Calculated properties

formula	system	theory	remark	lg(k/s⁻¹) for the reaction starting from the adsorbed state, 250 °C
amorphous SiO2 with 4.1 OH per nm²	reaction O-H* + RuO4 → O-RuO3(OH)* at a full inhibitor layer of 2,2,6,6-tetramethyl-3,5-heptanedione (enol) (bound by Hthd + OH* → C11H19O2* + H2O; 1.4 per nm²), 1.45 nm² cell, gas at 10 Pa	transition-state theory on optB88-vdW//r2SCAN+rVV10	not checked against measurements; one patch of a glass that a learned potential made; the reference layer relaxed to a lower form; the slab has a lower form; with estimated vibrations	-1.1
amorphous HfO2 with 6.7 OH per nm²	reaction [C6H5N]H* + Hf(OtBu)4 → [C6H5N]Hf(OtBu)3* + tBuOH (Hf(OtBu)4 = tetrakis(tert-butoxo)hafnium) at a full inhibitor layer of aniline (bound by aniline + OH* → C6H6N* + H2O; 4.2 per nm²), 1.19 nm² cell, gas at 10 Pa	transition-state theory on optB88-vdW//r2SCAN+rVV10	not checked against measurements; crowded by its periodic images; from a constrained structure, not a true saddle; one patch of a glass that a learned potential made; the products lie above the transition state; with estimated vibrations	-19.3